{"formula": "a shorted capacitor of polar (Pca21) Hf0.5Zr0.5O2 (001) between Pd(110) electrodes", "case": "8 cation planes thick, ordered alloy, fcc Pd strained to fit the film, abrupt single-domain model, polarization counted from cubic fluorite, polarized from bottom to top, with one O moved from the film's outermost layer into the electrode at the bottom interface, one per 79 Å², neutral cell", "xc": "r2SCAN+rVV10", "remark": "not checked against measurements; an electrode reconstructed; the defect may be spread over several sites", "shortest vacancy–Zr distance after geometry optimization [Å]": 2.25, "shortest vacancy–Pd distance after geometry optimization [Å]": 1.65, "shortest vacancy–O distance after geometry optimization [Å]": 2.41, "shortest vacancy–Hf distance after geometry optimization [Å]": 2.38, "distance from the moved O to the nearest Pd after relaxation [Å]": 1.94}